AgSeCl4 in C2/c was studied in r2SCAN+rVV10, where its effective mass of electrons in the layer plane equals 0.67 m0, its electron density-of-states effective mass equals 1.6 m0, its N_C (300 K) equals 5.2e+19 cm^-3, its energy distance to the next-lowest conduction band with the same spin orientation equals 1.94 eV, its hole effective mass equals 1.3 m0 and its in-plane hole effective mass m*_h,∥ equals 0.85 m0.
Within r2SCAN+rVV10, Na7O2I3 in Cmmm is found to have an effective mass of electrons in the layer plane of 0.32 m0, an electron density-of-states effective mass of 0.33 m0, a N_C (300 K) of 4.9e+18 cm^-3, a CB1–CB2 separation of 1.09 eV, a hole effective mass of 6.1 m0 and an in-plane hole effective mass m*_h,∥ of 4.2 m0.
Hg₃ZrSe₂Br₆ in P2₁/c, No. 14 was studied in r2SCAN+rVV10, where its effective mass of electrons in the layer plane equals 0.87 m0, its electron density-of-states effective mass equals 1.6 m0, its N_C (300 K) equals 5.3e+19 cm^-3, its CB1–CB2 separation equals 0.00 eV, its hole effective mass equals 2.5 m0 and its in-plane hole effective mass m*_h,∥ equals 4.1 m0.
gamma-aluminium oxyhydroxide in Cmc2₁, No. 36 was studied in r2SCAN+rVV10, where its effective mass of electrons in the layer plane equals 0.46 m0, its electron density-of-states effective mass equals 0.45 m0, its N_C (300 K) equals 7.6e+18 cm^-3, its CB1–CB2 separation equals 3.51 eV, its hole effective mass equals 1.2 m0 and its in-plane hole effective mass m*_h,∥ equals 0.83 m0.
Within r2SCAN+rVV10, CuVO(SeO₃)₂ in P2₁/c, No. 14 is found to have an effective mass of electrons in the layer plane of 9.1 m0, an electron density-of-states effective mass of 9.0 m0, a N_C (300 K) of 6.8e+20 cm^-3, an energy distance to the next-lowest conduction band with the same spin orientation of 0.00 eV, a hole effective mass of 14 m0 and an in-plane hole effective mass m*_h,∥ of 9.4 m0.
Within r2SCAN+rVV10, AuBO₃ in P2₁/c, No. 14 is found to have an effective mass of electrons in the layer plane of 0.74 m0, an electron density-of-states effective mass of 2.8 m0, a N_C (300 K) of 1.2e+20 cm^-3, a CB1–CB2 separation of 0.00 eV, a hole effective mass of 3.6 m0 and an in-plane hole effective mass m*_h,∥ of 2.9 m0.
AgAuI₂Cl₂ in C2/c, No. 15 was studied in r2SCAN+rVV10, where its effective mass of electrons in the layer plane equals 1.7 m0, its electron density-of-states effective mass equals 1.9 m0, its N_C (300 K) equals 6.4e+19 cm^-3, its CB1–CB2 separation equals 0.16 eV, its hole effective mass equals 2.2 m0 and its in-plane hole effective mass m*_h,∥ equals 2.2 m0.
Within r2SCAN+U+rVV10, VRe₂O₉ in Cmc2₁, No. 36 is found to have an effective mass of electrons in the layer plane of 2.2 m0, an electron density-of-states effective mass of 3.7 m0, a N_C (300 K) of 1.8e+20 cm^-3, an energy distance to the next-lowest conduction band with the same spin orientation of 0.01 eV, a m_dh* of 17 m0 and an effective density of states in the valence band at room temperature of 1.7e+21 cm^-3.
HgSnCl4 in C2/c was studied in r2SCAN+rVV10, where its effective mass of electrons in the layer plane equals 0.60 m0, its electron density-of-states effective mass equals 1.6 m0, its N_C (300 K) equals 5.1e+19 cm^-3, its CB1–CB2 separation equals 0.59 eV, its hole effective mass equals 4.2 m0 and its in-plane hole effective mass m*_h,∥ equals 3.6 m0.
PtS₂Cl₂ in C2/m, No. 12 was studied in r2SCAN+rVV10, where its effective mass of electrons in the layer plane equals 0.66 m0, its electron density-of-states effective mass equals 3.5 m0, its N_C (300 K) equals 1.7e+20 cm^-3, its CB1–CB2 separation equals 0.45 eV, its hole effective mass equals 0.63 m0 and its in-plane hole effective mass m*_h,∥ equals 0.42 m0.
Within r2SCAN+rVV10, Pb₂CuO₂IBr in Cm, No. 8 is found to have an effective mass of electrons in the layer plane of 0.95 m0, an electron density-of-states effective mass of 0.98 m0, a N_C (300 K) of 2.4e+19 cm^-3, an energy distance to the next-lowest conduction band with the same spin orientation of 2.62 eV, a hole effective mass of 0.91 m0 and an in-plane hole effective mass m*_h,∥ of 0.73 m0.
AgClO₄·H₂O in Pbca, No. 61 was studied in r2SCAN+rVV10, where its effective mass of electrons in the layer plane equals 0.54 m0, its electron density-of-states effective mass equals 0.55 m0, its N_C (300 K) equals 1e+19 cm^-3, its CB1–CB2 separation equals 0.67 eV, its hole effective mass equals 9.6 m0 and its in-plane hole effective mass m*_h,∥ equals 6.9 m0.
Within r2SCAN+rVV10, USe₂Cl₂ in C2/m, No. 12 is found to have an effective mass of electrons in the layer plane of 14 m0, an electron density-of-states effective mass of 12 m0, a N_C (300 K) of 1e+21 cm^-3, an energy distance to the next-lowest conduction band with the same spin orientation of 0.00 eV, a m_dh* of 33 m0 and an effective density of states in the valence band at room temperature of 4.7e+21 cm^-3.
C₁₃H₉ClCu₂N₄ in P1̄, No. 2 was studied in r2SCAN+rVV10, where its effective mass of electrons in the layer plane equals 1.5 m0, its electron density-of-states effective mass equals 2.0 m0, its N_C (300 K) equals 7.1e+19 cm^-3, its CB1–CB2 separation equals 0.13 eV, its hole effective mass equals 21 m0 and its in-plane hole effective mass m*_h,∥ equals 16 m0.
Within r2SCAN+rVV10, Ni(IO₃)₂·2H₂O in Pbca, No. 61 is found to have an effective mass of electrons in the layer plane of 0.53 m0, an electron density-of-states effective mass of 0.74 m0, a N_C (300 K) of 1.6e+19 cm^-3, an energy distance to the next-lowest conduction band with the same spin orientation of 0.23 eV, a hole effective mass of 7.7 m0 and an in-plane hole effective mass m*_h,∥ of 5.2 m0.
NaH2PO2 in C2/m was studied in r2SCAN+rVV10, where its effective mass of electrons in the layer plane equals 1.1 m0, its electron density-of-states effective mass equals 1.9 m0, its N_C (300 K) equals 6.3e+19 cm^-3, its CB1–CB2 separation equals 0.51 eV, its hole effective mass equals 7.0 m0 and its in-plane hole effective mass m*_h,∥ equals 8.2 m0.